DFT results

TaMg in Pm-3m; EAM (force field); volume: 19.6 Å³/atom